DFT results

AlAsGa3P3 (Pmm2, No. 25) was studied in DFT (r2SCAN), where its highest zone-centre vibration of the computed cell equals 425.6 cm⁻¹. Within PBEsol+D3(BJ)-ATM, CaCdHP (P63mc, No. 186) is found to have an elastic constant C13 of 35.69 GPa, an elastic constant C33 of 88.18 GPa, an elastic constant C44 of 45.68 GPa, a Poisson's ratio (Hill average) of 0.225, a longitudinal speed of sound in a polycrystal of 5.179 km/s and a transverse speed of sound in a polycrystal of 3.084 km/s. Au4BaSr (Immm, No. 71) was studied in DFT-LDA, where its density of states within about 0.2 eV of the Fermi level equals 0.309 states/eV per atom. Ge3IrLa (I4mm, No. 107) was studied in vdW-DF-C09, where its energy of formation equals -0.72 eV per atom.